## gas-phase dissociation VCl3(OSiMe3) → VCl3 + OSiMe3
B2GP-PLYP-D3(BJ)//ωB97X-D3(BJ) results
remark: not checked against measurements
energy required to break the bond at T = 0 K: 4.43 eV

## amorphous In-Zn-O with In:Zn = 5:1, In atom (bonded to 6 O; 2.96 Å from the defect) at an O vacancy holding two H (charge +2; as one H on metal and a hydroxyl; the missing O was bonded to 3 In; nearest metals In at 1.9 Å, In at 2.2 Å, In at 2.7 Å, In at 3.1 Å and In at 3.3 Å)
r²SCAN results
remark: such values missed their lab check, which had only other elements; a learned potential made the glass
¹¹⁵In NQCC (C_Q): 193 MHz
electric field gradient asymmetry parameter: 0.55

## gas-phase reaction Hf(CH3O)(MeCp)2(CH3) + HOSiH2OSiH2OH → Hf(OSiH2OSiH2OH)(MeCp)2(CH3) + CH3OH, path: proton relay through the neighboring OH; second reactant: a molecular model of a pair of neighbouring silanols; surface modeled: silica
transition-state theory with Eckart tunneling on r²SCAN-D4//ωB97X-D3(BJ) results
remark: not checked against measurements; the direct proton transfer may be lower; overstated, as the saddle lies below the reactants
log10 of the bimolecular rate constant in cm³/(molecule·s) at 100 °C (high-pressure limit): -17.9
log10 of the bimolecular rate constant in cm³/(molecule·s) at 200 °C (high-pressure limit): -18.1
log10 of the bimolecular rate constant in cm³/(molecule·s) at 300 °C (high-pressure limit): -18.2
log10 of the bimolecular rate constant in cm³/(molecule·s) at 400 °C (high-pressure limit): -18.3

## amorphous Ga-Zn-O with Ga:Zn = 1:5, O atom (bonded to 1 Ga and 3 Zn; 3.16 Å from the defect) at an O vacancy (charge +2; the missing O was bonded to 4 Zn; nearest metals Zn at 1.9 Å, Zn at 2.0 Å, Zn at 2.3 Å, Zn at 2.4 Å and Ga at 2.9 Å)
r²SCAN results
remark: not checked against measurements; a learned potential made the glass; without the cell's charged background, about 0.2 eV higher per unit of positive charge; with the core hole its sign may differ
O 1s XPS binding energy shift (initial-state approximation) referenced to the mean of all O sites in the defect-free film: 0.19 eV
initial-state ΔBE(O 1s) vs. the same atom without the defect: -0.03 eV

## gaseous W(CO)5(py), name: pentacarbonyl(pyridine)tungsten
B2GP-PLYP-D3(BJ)//ωB97X-D3(BJ) results
remark: not checked against measurements
vertical ionization energy: 7.47 eV
adiabatic ionisation energy: 7.35 eV
EA_vert: 0.45 eV
adiabatic electron affinity EA_ad: 0.77 eV
vertical detachment energy of the anion: 0.81 eV

## α-quartz SiO2(0001) with 9.7 geminal silanols per nm² and an OH-for-F exchange density of 9.7 nm⁻², one impact of a neutral 50 eV Ar atom, normal incidence, aimed 0.1 Å from the highest Si atom, on a line passing 0.91 Å from an F 1.3 Å above the top and 0.10 Å from an Si at the top, slab at 0 K, depths below the host's highest atom, negative above it
r²SCAN molecular dynamics results
remark: one trajectory, not a mean
potential energy gain after 25.9 fs: 15.48 eV
potential energy gain after 38 fs: 19.17 eV
potential energy gain after 66.5 fs: 31.10 eV
potential energy gain after 137.9 fs: 26.81 eV
potential energy gain after 200.6 fs: 24.16 eV
potential energy gain after 264.7 fs: 20.98 eV

## Ru(0001) with hcp-site O at one-quarter-monolayer coverage in a (2×2) arrangement, band of the symmetric Pt-C stretch of CH3 bonded to Pt (one mode per cell) at the reacting site after the step Pt(MeCp)Me3 → C9H15Pt* + H* (Pt(MeCp)Me3 dissociates at a C-H bond of the ring's methyl), cell covering 1.0 square nanometres
rev-vdW-DF2 results
remark: not checked against measurements; the product may have lower forms
infrared intensity I⊥ (per cell, field perpendicular to the surface plane): 11 km/mol

## single gold adatom on copper (110) subjected to 1.5% in-plane biaxial compression
transition-state theory on RPBE with r²SCAN+rVV10's prefactor results
remark: not checked against measurements
jump rate per path along the easiest diffusion direction at 25 °C: 2.1e+06 s⁻¹
jump rate per path along the easiest diffusion direction at 100 °C: 3.2e+07 s⁻¹
jump rate per path along the easiest diffusion direction at 250 °C: 7e+08 s⁻¹
jump rate per path along the easiest diffusion direction at 400 °C: 3.9e+09 s⁻¹

## Si-Si scission by NH2O⁻(aq) (Si model cluster: Si(SiH3)2F-SiH3), 3 additional explicit H₂O, etchant at 1 mol L⁻¹, associative reaction path
PBE0-D3(BJ)/SMD//B3LYP-D4 results
remark: this method missed its lab check
Gibbs free energy of the product complex relative to the separated reactants at 25 °C: -95.0 kJ mol⁻¹

## Hf on Si's site near the interface of SiO2 on the polar faces of 4H-SiC, 2.5 Å into the amorphous SiO2 from interface 2, the C face, (000-1), of 4H-SiC against SiO2, at a site bonded to 1 C + 3 O, Fermi level at the VBM of 4H-SiC, against hcp Hf and Si
HISS results
remark: one site in one model; includes a wider rearrangement of the stack; its rebonding leaves an atom further out short of a bond; a hybrid's energy for a metal is a doubtful reference; not checked against measurements
formation energy of the defect with charge q = +2: -1.91 eV
formation energy of the defect with charge q = +1: -1.88 eV
formation energy of the defect with charge q = 0: 0.21 eV
formation energy of the defect with charge q = -1: 1.72 eV
formation energy of the defect with charge q = -2: 4.78 eV

## As2Se3 in the amorphous state, reaction As-Se + NH3 → As-NH2 + H-Se of one molecule with one As-Se bond, attack at the As of one AsSe3 unit, 2.41 Å bond taken as typical, leaving Se shared by 2 As with a bridging angle of 94°
rev-vdW-DF2 on r²SCAN+rVV10 geometries results
remark: the same calculation in r2SCAN+rVV10 missed its lab check on reaction energies; a learned potential made the glass
ΔE_rxn (vs. free molecule + empty glass, negative = favourable): 1.16 eV

## reaction Al(N(CH3)2)2(iPr-amd)* → Al(N(CH3)2)2* + iPr-amd* on Al/Cu-terminated θ-CuAl2(101), iPr-amd: N,N'-diisopropylacetamidinate
harmonic transition-state theory on RPBE//rev-vdW-DF2 results
remark: the surface itself rearranges; DFT didn't follow the whole path; the reactant is unbound in this method, so this means little
log10 of the rate constant of the forward reaction in s⁻¹ at 200 °C: -4.0
log10 of the rate constant of the forward reaction in s⁻¹ at 300 °C: -1.2
log10 of the rate constant of the forward reaction in s⁻¹ at 400 °C: 0.8

## V_Ga near the HfO2/(110)-oriented GaAs interface, GaAs side of interface 2, 5.0 Å in, lower GaAs (110) face against HfO2, 4 As first neighbours
HSE06 results
remark: one site in one model; the defect moves or rebonds away from this site; this method missed its lab check; includes rebonding
mass-weighted structural difference between the equilibrium geometries in charge states +1 and -2: 20.3 amu^½ Å

## a 3-atom Zn cluster on hydroxylated α-Al2O3(0001), with 15.3 bridging OH per nm², lowest form found, unreacted with the surface
GGA-PBEsol results
remark: the same calculation in r2SCAN+rVV10 missed its lab check; the flat form isn't level
island binding energy per atom with respect to well-separated adatoms (> 0 if bound): 0.20 eV
energy to remove one atom from the cluster as an isolated adatom: 0.51 eV
E_f/atom, referenced to the bulk metal: 1.24 eV
binding energy per atom relative to free atoms (positive = bound): 0.34 eV

## reaction Al(Me-amd)(C2H5)2* → Al(Me-amd)(C2H5)* + C2H5* on Al-terminated NiAl(100), Me-amd: N,N'-dimethylacetamidinate
optB88-vdW//rev-vdW-DF2 results
remark: the same calculation in rev-vdW-DF2 missed its lab check
transition-state energy relative to the gas-phase reactant: -2.78 eV

## aqueous-phase Si–N bond scission by F⁻/NH4⁺ in the SiN_x model cluster Si(NH2)F2-NHSiH3, explicit solvation by 3 extra waters, 1 molar etchant in preassociated form, associative channel
LC-ωPBE-D3(BJ)/SMD//B3LYP-D4 results
remark: this method missed its lab check
ΔG(separated reactants → reactant complex) at 25 °C: 25.6 kJ mol⁻¹
ΔG for forming the first intermediate, an adduct, from the separate reactants at 25 °C: -2.6 kJ mol⁻¹
Gibbs energy ΔG of transition state 2 (transfer of hydrogen) relative to the infinitely separated reactants at 25 °C: 7.6 kJ mol⁻¹
ΔG(IM2) relative to isolated reactants (adduct, T = 25 °C): -10.6 kJ mol⁻¹
ΔG(TS3) vs. separated reactants (Si–O formation, H transfer, 25 °C): 20.5 kJ mol⁻¹
Gibbs free energy change for forming the third intermediate (adduct) from the isolated reactants at 25 °C: -25.6 kJ mol⁻¹

## thermal atomic layer deposition of Al3Ti from sequential pulses of TiF4, Al(N(CH3)2)3 and H2 on the Al-terminated Al3Ti(110) surface, doses: 10 Pa for 2 s then 100 Pa for 10 s then 100 Pa for 10 s, with 5 s purges
a mean-field microkinetic model on rev-vdW-DF2 (worse than guessing on published processes) results
remark: this model missed its lab check; saturation is unsure, as dense layers rebuild the surface; no growth of Al3Ti, with solid C favoured; that may be false, as this functional puts deposition too far uphill; the amount may depend on the film's assumed reach; not yet steady; the outcome rests on a by-product's vapour pressure, which is very unsure
net Al atom uptake per ALD cycle at 400 °C: -0.037 atoms/nm²
net Ti atom uptake per ALD cycle at 400 °C: -0.012 atoms/nm²

## parallel-stacked bilayer CdI2 (AbC AbC), stacking sequence read from the bottom up, capital letters denote anions
optB86b-vdW results
remark: not checked against measurements; sensitive to the choice of valence shells
spacing of the atomic planes bounding the van der Waals gap: 3.415 angstrom

## In-Gd co-doped h-BN-like AlN (8.33% In, 8.33% Gd of cation sites), constrained to be planar, zero pressure, one Al40In4Gd4N48 SQS
HSE06 on r²SCAN+rVV10 geometries results
remark: this method missed its lab check; 4f levels left out
calculated Eg (counting any defect levels): 3.5 eV

## cubic zinc sulfide, C_Zn
G₀W₀@r²SCAN + r²SCAN relaxation energies results
remark: a charge may not be stable; the host's gap may be too narrow; not converged with the cell's size; not checked against measurements
(-/2-) thermodynamic transition level above the valence band edge: 3.55 eV

## Ir (Fm-3m), cleavage through a sheet of W on Ir sites in the (111) plane, 3.91 W per nm² or 1 per 4 primitive cells of the plane, neutral cell, cut between atomic planes 2.22 Å apart
r²SCAN results
normal traction Tn at rigid opening δ = 0.25 Å: 38.4 GPa
normal traction Tn at rigid opening δ = 0.45 Å: 44.6 GPa
normal traction Tn at rigid opening δ = 0.65 Å: 41.3 GPa
normal traction Tn at rigid opening δ = 0.9 Å: 32.8 GPa
normal traction Tn at rigid opening δ = 1.4 Å: 16.6 GPa
normal traction Tn at rigid opening δ = 2.2 Å: 4.59 GPa

## fluorinated (111) face of bixbyite-structured Y2O3 carrying 3.1 bridging fluorine atoms per square nanometer, surface Y atom (bonded to 5 O, and to S of the adsorbate; 1.4 Å below the adsorbate-free surface's top heavy atom; one of 3 alike) beside reacted EtSH (split into C2H5S (on Y) and H (on O)), 0.52 nm⁻² coverage
r²SCAN ΔSCF on r²SCAN+rVV10 geometries results
remark: its lab check passed, but had no case like this; other products may be lower; less sure for a transition metal in a compound
yttrium 3d5/2 core-electron binding energy shift (ΔCEBE) from the same level in the substrate: 0.36 eV
Y 3d5/2 XPS shift due to initial-state effects, measured from the substrate's own peak: 0.45 eV
Y 3d5/2 core-level shift from the substrate line (final-state part only): -0.09 eV

## Ga dangling bond back-bonded to three N atoms near the interface of SiO2 on the polar faces of Al0.25Ga0.75N, 0.6 Å into the Al0.25Ga0.75N from interface 1, the metal face, (0001), of Al0.25Ga0.75N against SiO2, total charge 0, reaction: among the atoms of Ga-H + H′2, a step that breaks Ga-H and H-H and forms Ga-O and H-H
r²SCAN results
remark: one path at one site in one model; the H2 is bound to the site; not checked against measurements
initial-state energy relative to the isolated neutral passivated site and gas-phase H2: -0.30 eV

## a Si vacancy near the interface of SiO2 on Si(111), 4.9 Å into the Si from interface 1, at a site bonded to 4 Si
HSE06 results
remark: one site in one model; one charge is only metastable; a nearby site is lower; a lower state of another sort isn't counted; this method missed its lab check
vertical charge transition level above the Si VBM (charge +2 → +1): -0.08 eV
Franck-Condon relaxation energy in charge state +1 after the vertical transition from +2: 0.18 eV
mass-weighted structural difference between the equilibrium geometries in charge states +2 and +1: 2.7 amu^½ Å